Simulation summary

B1 Br5 Sc2 Y2 [C2/m] was studied in r2SCAN, where its DOS within ~0.4 eV of E<sub>F</sub> equals 0.387 states/eV per atom. Within r2SCAN+SOC, a neutral Te-on-Sn antisite (site 1 of 3) in AuSn3Te4 [R3m] (32-atom cell, from the pure elements) (remark: doubtful: it includes the strain energy of another functional's geometry) is found to have a formation energy of 1.11 eV. La1 O4 Sc2 [Fd-3m] was studied in LDA, where its DOS within ~0.4 eV of E<sub>F</sub> equals 0.411 states/eV per atom. A neutral Y antisite on the La site (YLa) (site 1 of 2) in La2 Lu1 O6 Y1 [R3] (supercell size: 30 atoms, reference: pure elements) was studied in r2SCAN, where its formation energy equals -0.41 eV. A neutral Hf-on-Ti antisite (3-fold site) in HfTi3C2 [P63/mmc] (48-atom cell, from the pure elements) was studied in PET-OMAD-S (machine-learned potential), where its formation energy equals 0.17 eV. The (11-20) facet of Br6 In1 Sn1 Y1 [P312] (3.7-Å-thick slab) was studied in r2SCAN, where its E<sub>vac</sub> − E<sub>VBM</sub> equals 6.59 eV. The (11-20) facet of Al1 Co1 Ti2 [R3m] (5.7-Å-thick slab) was studied in MACE-MPA-0 (machine-learned potential), where its E<sub>surf</sub> equals 1.52 J m⁻². The (11-20) surface of TiS [P63/mmc] (4.8 Å film) was studied in mBEEF, where its calculated energy gap equals 0.00 eV. The (110) facet of As4 La5 S1 [I4/mmm] (6.1-Å-thick slab) was studied in r2SCAN+D4, where its workfunction equals 2.64 eV. The (110) facet of ordered Mg<sub>0.5</sub>Zn<sub>0.5</sub>La [P4/mmm] (10.7-Å-thick slab) was studied in HISS, where its calculated energy gap equals 0.00 eV. Ga substituting for B (7-fold site) in FeB4 [P63/mmc] (1 in 32) was studied in PBEsol+DMFT, where its largest lasting magnetic moment of any d shell in the paramagnetic regime equals 0.677 μB and its largest instantaneous d-shell magnetic moment equals 1.816 μB. Within PBEsol, an Al dopant on a Pb site (AlPb) (site 3 of 5) in Cd1 Pb5 Se3 Te3 [Pmm2] (substituted fraction x = 1/10) is found to have a ΔE<sub>sub</sub> of 0.23 eV.